DFT results

A freestanding sheet of tetragonal PbZnO₂ [No. 99] (3-layer) was studied in r2SCAN+rVV10, where its cleavage energy equals 0.5 J/m2.

A freestanding sheet of gamma-gallium selenide (1 layer thick) was studied in PBE+D3(BJ), where its cleavage energy equals 0.3 J/m2.

Within DFT (LDA), a freestanding sheet of 3R-tungsten disulfide [No. 160] (2-layer) is found to have a cleavage energy of 0.2 J/m2.

A freestanding sheet of trigonal MoSTe [No. 164] (2-layer) was studied in DFT (LDA), where its cleavage energy equals 0.2 J/m2.

Within PET-OMAD-S+D3(BJ) (machine-learned potential), a freestanding sheet of tetragonal SbOBr (antimony oxybromide) [No. 129] (2-layer) is found to have a cleavage energy of 0.5 J/m2.

A freestanding sheet of 3R-molybdenum diselenide [No. 160] (4-layer) was studied in PET-OMat-S+D3(BJ) (machine-learned potential), where its cleavage energy equals 0.6 J/m2.

A freestanding sheet of monoclinic ZrSnS₄ [No. 10] (2-layer) was studied in PBE+D3(BJ), where its cleavage energy equals 0.4 J/m2.

Within PBE+D3(BJ), a freestanding sheet of trigonal HfSeTe [No. 156] (2-layer) is found to have a cleavage energy of 0.5 J/m2.

A freestanding sheet of rhombohedral GeSb₂SeTe₃ [No. 160] (1 layer thick) was studied in vdW-DF-cx, where its cleavage energy equals 0.4 J/m2.

A freestanding sheet of monoclinic ordered Zr₀.₅Ti₀.₅NCl [No. 10] (1 layer thick) was studied in DFT-r2SCAN (remark: doubtful: it includes the strain energy of another functional's geometry), where its cleavage energy equals 0.0 J/m2.

Within DFT (LDA), a freestanding sheet of hexagonal ordered In₀.₅Ga₀.₅S [No. 186] (1 layer thick) is found to have a cleavage energy of 0.2 J/m2.

A freestanding sheet of rhombohedral Bi₂Te₃ (bismuth telluride) [No. 166] (3-layer) was studied in r2SCAN+D3(BJ) (remark: doubtful: it includes the strain energy of another functional's geometry), where its cleavage energy equals 0.3 J/m2.

Within MACE-MPA-0+D3(BJ) (machine-learned potential), a freestanding sheet of monoclinic Mo₃S₄Se₂ [No. 8] (2-layer) is found to have a cleavage energy of 0.6 J/m2.

Within PBE+D3(BJ), a freestanding sheet of monoclinic ordered Hf₀.₅Ti₀.₅S₂ [No. 10] (1 layer thick) is found to have a cleavage energy of 0.5 J/m2.

A freestanding sheet of orthorhombic SnO (tin monoxide) [No. 31] (1 layer thick) was studied in optB86b-vdW (remark: doubtful: it includes the strain energy of another functional's geometry), where its cleavage energy equals 0.4 J/m2.

A freestanding sheet of orthorhombic Sn₃ZnO₄ [No. 25] (3-layer) was studied in DFT (LDA), where its cleavage energy equals 0.4 J/m2.